Calculated properties

When InSbSe (P2/m) (wavelength: 980, thickness: 1000, diameter: 20, bias: 1, gap: HSE06, bands: hse06) is calculated with AMSET (on HSE06's bands), the photodiode electron mobility μn is 380.0 cm²/(V s) and the hole mobility in the photodiode is 27.1 cm²/(V s).
We ran AMSET (on HSE06's bands) on Ga2GeAs2 (Imm2) (wavelength: 850, thickness: 800, diameter: 10, bias: 2.8, gap: HSE06, bands: hse06) and found that its photodiode electron mobility μn is 7978.9 cm²/(V s) and its hole mobility in the photodiode is 616.1 cm²/(V s).
We ran AMSET (on r²SCAN's bands) on PbGa2O5 (Cmcm) (wavelength: 355, thickness: 2000, diameter: 80, bias: 5, gap: HSE06, bands: semilocal, permittivity: 15) (remark: with an input set by hand) and found that its photodiode electron mobility μn is 147.8 cm²/(V s) and its hole mobility in the photodiode is 8.3 cm²/(V s).
When MgGe4S2 (R-3m) (wavelength: 850, thickness: 1500, diameter: 30, bias: 3, gap: HSE06, bands: hse06, electron mobility: 640, hole mobility: 277) is calculated with a device simulation on DFT inputs (remark: with an input set by hand), the photodiode electron mobility μn is 640.0 cm²/(V s) and the hole mobility in the photodiode is 277.0 cm²/(V s).
We ran AMSET (on r²SCAN's bands) on IrPSe (Pca21) (wavelength: 430, thickness: 400, diameter: 20, bias: 0.8, gap: HSE06, bands: semilocal) and found that its photodiode electron mobility μn is 293.1 cm²/(V s) and its hole mobility in the photodiode is 213.2 cm²/(V s).
We ran AMSET (on HSE06's bands) on CdGa2GeAs4 (Pmn21) (wavelength: 850, thickness: 800, diameter: 10, bias: 2.8, gap: HSE06, bands: hse06) and found that its photodiode electron mobility μn is 6126.5 cm²/(V s) and its hole mobility in the photodiode is 354.5 cm²/(V s).
We ran AMSET (on r²SCAN's bands) on As2O5 (C2/c) (wavelength: 213, thickness: 1000, diameter: 30, bias: 2, gap: HSE06, bands: semilocal) and found that its photodiode electron mobility μn is 81.3 cm²/(V s) and its hole mobility in the photodiode is 3.4 cm²/(V s).
When Ba3CaMg5Bi6 (P31m) (wavelength: 980, thickness: 1000, diameter: 20, bias: 1, gap: G0W0, bands: hse06) is calculated with AMSET (on HSE06's bands), the photodiode electron mobility μn is 1335.8 cm²/(V s) and the hole mobility in the photodiode is 81.4 cm²/(V s).
When Al32O47 (P1) (wavelength: 193, thickness: 2000, diameter: 50, bias: 3, gap: HSE06, bands: semilocal) is calculated with AMSET (on r²SCAN's bands), the photodiode electron mobility μn is 161.8 cm²/(V s) and the hole mobility in the photodiode is 9.3 cm²/(V s).
We ran AMSET (on r²SCAN's bands) on K3Na(TeO3)2 (P-3) and found that its photodiode electron mobility μn is 5.1 cm²/(V s) and its hole mobility in the photodiode is 0.3 cm²/(V s).
We ran a device simulation on DFT inputs on RhIrSe3 (R-3) (wavelength: 980, thickness: 1500, diameter: 20, bias: 2, gap: HSE06, bands: hse06, electron mobility: 90, hole mobility: 480) (remark: with an input set by hand) and found that its photodiode electron mobility μn is 90.0 cm²/(V s) and its hole mobility in the photodiode is 480.0 cm²/(V s).
We ran AMSET (on r²SCAN's bands) on PbSn2O5 (Pbam) (wavelength: 355, thickness: 2000, diameter: 80, bias: 5, gap: HSE06, bands: semilocal) and found that its photodiode electron mobility μn is 22.2 cm²/(V s) and its hole mobility in the photodiode is 7.9 cm²/(V s).
When La3In5O12 (Ia-3d) (wavelength: 213, thickness: 1200, diameter: 40, bias: 3, gap: HSE06, bands: semilocal) is calculated with AMSET (on r²SCAN's bands), the photodiode electron mobility μn is 100.3 cm²/(V s) and the hole mobility in the photodiode is 2.8 cm²/(V s).
We ran AMSET (on r²SCAN's bands) on KZnAlAs2 (P3m1) (wavelength: 630, thickness: 600, diameter: 10, bias: 0.5, gap: HSE06, bands: semilocal) and found that its photodiode electron mobility μn is 241.1 cm²/(V s) and its hole mobility in the photodiode is 77.8 cm²/(V s).
We ran AMSET (on HSE06's bands) on SrCa2PbSe4 (P4/mmm) (wavelength: 980, thickness: 1000, diameter: 20, bias: 1, gap: HSE06, bands: hse06) and found that its photodiode electron mobility μn is 523.0 cm²/(V s) and its hole mobility in the photodiode is 245.0 cm²/(V s).
When Zn6Ge5SiAs12 (C2) is calculated with AMSET (on r²SCAN's bands), the photodiode electron mobility μn is 10256.7 cm²/(V s) and the hole mobility in the photodiode is 674.7 cm²/(V s).
When Ca2ScIn2GaO8 (P21/m) (wavelength: 193, thickness: 2000, diameter: 80, bias: 5, gap: HSE06, bands: semilocal) is calculated with AMSET (on r²SCAN's bands), the photodiode electron mobility μn is 121.8 cm²/(V s) and the hole mobility in the photodiode is 8.3 cm²/(V s).
When Ga7GeAs3S4 (Pm) (wavelength: 530, thickness: 600, diameter: 10, bias: 0.5, gap: HSE06, bands: semilocal) is calculated with AMSET (on r²SCAN's bands), the photodiode electron mobility μn is 831.0 cm²/(V s) and the hole mobility in the photodiode is 166.9 cm²/(V s).
We ran AMSET (on r²SCAN's bands) on InSiSe3 (C2/m) and found that its photodiode electron mobility μn is 256.1 cm²/(V s) and its hole mobility in the photodiode is 15.4 cm²/(V s).